PBEsol+U+V run on Cs2MnO4 (Pnma), element: Mn finished: mean U by linear response = 6.88 eV, mean V to the ligands by linear response = 1.98 eV, d share of the valence-band top by PBEsol+U+V = 23 %